Li₃Ni₄O₈ (C2/m)
functional: r²SCAN+U
largest atomic moment: 0.97 μB
lead of parallel spins over the best other order: -5 meV per magnetic atom

NiAlO₂(OH) (Cmc2₁)
functional: r²SCAN+U
largest atomic moment: 1.61 μB
magnetisation: 0.00 T
lead of parallel spins over the best other order: -50 meV per magnetic atom

Li2CePb3 (P-3m1)
functional: PBE
largest atomic moment: 0.75 μB
magnetisation: 0.00 T
size of the spin polarisation at Fermi level: 0.0 %
lead of parallel spins over the best other order: -7 meV per magnetic atom

MgMn2CrN4 (Pmn21)
functional: r2SCAN
largest atomic moment: 3.55 μB
magnetisation: 0.00 T
lead of parallel spins over the best other order: -75 meV per magnetic atom